{"formula": "Sr3TiIrO7", "sg": "I4mm", "xc": "r2SCAN", "remark": "metallic, and in good metals electrons carry most of the heat", "ratio of bulk to shear moduli (K/G)": 1.94, "P-wave velocity VP [km/s]": 6.39, "shear wave velocity [km/s]": 3.53, "Debye velocity [km/s]": 3.94, "Debye temperature (ΘD) [K]": 497, "theoretical minimum κL [W/m-K]": 1.3}
{"formula": "orthorhombic AlCuPtPd", "sg": "Pmmm", "xc": "r2SCAN", "remark": "metallic, and in good metals electrons carry most of the heat", "ratio of bulk to shear moduli (K/G)": 2.33, "P-wave velocity VP [km/s]": 5.10, "shear wave velocity [km/s]": 2.66, "Debye velocity [km/s]": 2.98, "Debye temperature (ΘD) [K]": 371, "theoretical minimum κL [W/m-K]": 1.0}